[HSE06 on r2SCAN geometries] amorphous Ga-Zn-O with Ga:Zn = 1:5, Ga atom (neighbours O at 1.80, 1.84, 1.89 and 1.89 Å; nearest metal Zn at 2.65 Å; 3.98 Å from the defect) at an O vacancy holding one H (charge 0; as H on metal; the missing O was bonded to 4 Zn; nearest metals Zn at 1.8 Å, Zn at 1.8 Å, Zn at 2.2 Å, Zn at 2.7 Å and Zn at 3.3 Å) (remark: a learned potential made the glass; it may ionize in a larger cell; this form is never the stable one in HSE06): net s spin on the atom (in its PAW sphere) = 0.005 electrons, net p spin on the atom (in its PAW sphere) = 0.004 electrons, net d spin on the atom (in its PAW sphere) = 0.000 electrons
[HSE06 on r2SCAN geometries] InGaZnO4 quenched into the amorphous state at 3 K ps⁻¹, O atom (neighbours Zn at 1.88 Å (which has 3 O), In at 2.10 Å (5 O), In at 2.17 Å (4 O); 4.32 Å from the defect) at an O vacancy holding one H (charge 0; as H on metal; the missing O was bonded to 1 In, 1 Ga and 1 Zn; nearest metals Zn at 1.7 Å, In at 2.0 Å, Ga at 2.4 Å, Ga at 3.4 Å and Ga at 3.6 Å) (remark: a learned potential made the glass; this form is never the stable one in HSE06): net s spin on the atom (in its PAW sphere) = 0.009 electrons, net p spin on the atom (in its PAW sphere) = 0.072 electrons
[LAK on r2SCAN geometries] amorphous Ga-Zn-O with Ga:Zn = 1:2, O atom (neighbours Ga at 1.85 Å (which has 4 O), Zn at 1.98 Å (4 O), Zn at 2.05 Å (3 O), Zn at 2.13 Å (3 O); 3.21 Å from the defect) at an O vacancy (charge +1; the missing O was bonded to 1 Ga and 3 Zn; nearest metals Zn at 2.0 Å, Zn at 2.1 Å, Zn at 2.3 Å, Zn at 3.0 Å and Ga at 3.0 Å) (remark: a learned potential made the glass; this form is never the stable one in HSE06): net s spin on the atom (in its PAW sphere) = 0.005 electrons, net p spin on the atom (in its PAW sphere) = 0.058 electrons
[HSE06 on r2SCAN geometries] a-InGaZnO (In:Ga:Zn = 1:1:4), In atom (neighbours O at 2.10, 2.11, 2.16, 2.24 and 2.25 Å; nearest metal Zn at 3.12 Å; 4.42 Å from the defect) at an O vacancy (charge +1; the missing O was bonded to 2 Ga and 2 Zn; nearest metals Ga at 1.8 Å, Ga at 1.9 Å, Zn at 2.5 Å, Zn at 2.7 Å and Zn at 3.3 Å) (remark: a learned potential made the glass; it may ionize in a larger cell; this form is never the stable one in HSE06): net s spin on the atom (in its PAW sphere) = 0.011 electrons, net p spin on the atom (in its PAW sphere) = 0.006 electrons, net d spin on the atom (in its PAW sphere) = 0.001 electrons
[LAK on r2SCAN geometries] a-InGaZnO (In:Ga:Zn = 1:1:2), O atom (neighbours Ga at 1.87 Å (which has 3 O), Zn at 2.01 Å (4 O), Zn at 2.01 Å (4 O), In at 2.14 Å (6 O); 2.82 Å from the defect) at an O vacancy (charge +1; the missing O was bonded to 2 Ga and 1 Zn; nearest metals Ga at 1.5 Å, Ga at 1.8 Å, Zn at 2.0 Å, In at 3.2 Å and Zn at 3.2 Å) (remark: a learned potential made the glass; the structure isn't a minimum in HSE06; this form is never the stable one in HSE06): net s spin on the atom (in its PAW sphere) = 0.004 electrons, net p spin on the atom (in its PAW sphere) = 0.065 electrons
[LAK on r2SCAN geometries] a-InGaZnO (In:Ga:Zn = 2:1:2), In atom (neighbours O at 2.09, 2.12, 2.13, 2.18, 2.18 and 2.26 Å; nearest metal Ga at 2.89 Å; 6.94 Å from the defect) at an O vacancy holding one H (charge 0; as H on metal; the missing O was bonded to 2 In and 2 Zn; nearest metals Zn at 1.9 Å, In at 2.1 Å, In at 2.3 Å, Zn at 2.4 Å and Ga at 2.7 Å) (remark: a learned potential made the glass; it may ionize in a larger cell; this form is never the stable one in HSE06): net s spin on the atom (in its PAW sphere) = 0.002 electrons, net p spin on the atom (in its PAW sphere) = 0.000 electrons, net d spin on the atom (in its PAW sphere) = 0.000 electrons
[LAK on r2SCAN geometries] a-InGaZnO (In:Ga:Zn = 1:2:1), Zn atom (neighbours O at 1.95, 2.03 and 2.04 Å; H at 1.73 Å; nearest metal Zn at 2.81 Å; 1.73 Å from the defect) at an O vacancy holding one H (charge 0; as H on metal; the missing O was bonded to 1 In and 2 Zn; nearest metals Zn at 1.8 Å, Zn at 1.8 Å, In at 2.6 Å, Ga at 3.3 Å and Ga at 3.7 Å) (remark: a learned potential made the glass; this form is never the stable one in HSE06): net s spin on the atom (in its PAW sphere) = -0.003 electrons, net p spin on the atom (in its PAW sphere) = 0.000 electrons, net d spin on the atom (in its PAW sphere) = 0.007 electrons
[HSE06 on r2SCAN geometries] amorphous Ga-Zn-O with Ga:Zn = 2:1, Ga atom (neighbours O at 1.83, 1.88 and 1.90 Å; H at 1.84 Å; nearest metal Ga at 2.75 Å; 1.64 Å from the defect) at an O vacancy holding one H (charge 0; as H on metal; the missing O was bonded to 3 Ga; nearest metals Ga at 1.6 Å, Ga at 1.9 Å, Ga at 2.1 Å, Ga at 3.6 Å and Ga at 3.6 Å) (remark: a learned potential made the glass; this form is never the stable one in HSE06): net s spin on the atom (in its PAW sphere) = 0.053 electrons, net p spin on the atom (in its PAW sphere) = 0.054 electrons, net d spin on the atom (in its PAW sphere) = 0.013 electrons